Computed values

compound & space group & case & functional & remark & result & experiment \\
\hline
GaIn3As2Sb2 & Pm, No. 6 & - & DFT (r2SCAN) & - & length of lattice vector a 6.212 angstrom; unit-cell edge length b 5.597 angstrom; unit-cell edge length c 6.435 angstrom; conventional unit-cell parameter β 118.4 degrees & - \\
gallium(II) sulfide & R-3m, No. 166 & ultrathin sheet, 3 layers & DFT (r2SCAN) & - & ionization potential (IP) 6.01 eV & GaS (P63/mmc): ionisation energy = 6.5 eV \\
(010) m-zirconium dioxide surface & - & 10.4 Å film & DFT (LDA) & - & specific surface energy 2.77 J/m^2 & ZrO2 (monoclinic, P21/c): mean surface energy = 3.4 J/m² (surface enthalpy, anhydrous surface, averaged over facets, calorimetry on nanoparticles) \\
(100) VHfO4 surface & P-42_1m, No. 113 & 4.7 Å film & DFT (PBEsol) & - & specific surface energy 1.08 J/m^2 & - \\
CrSr2O4Cl & Pbcm, No. 57 & - & DFT (r2SCAN) & - & length of lattice vector a 6.514 angstrom; unit-cell edge length b 7.472 angstrom; unit-cell edge length c 11.43 angstrom & - \\
Nb2SiC & P4/mmm & (110) surface, 9.7 Å film & optB88-vdW & - & work function φ 4.85 eV & - \\
Al3BAs4 & R3m, No. 160 & As_B^{0} defect, 32-atom cell, from the pure elements & RPBE & doubtful: it includes the strain energy of another functional's geometry & ΔEf 0.21 eV & - \\
(001) rock-salt thorium mononitride surface & - & 5.1 Å film & DFT (r2SCAN) & - & DOS near EF (about ±0.2 eV) 1.024 states/eV per atom & - \\